Simulation summary

AuAl2, (311) film, about 13 Å thick, with Ga for the outermost Al by mBEEF => work function 4.85 eV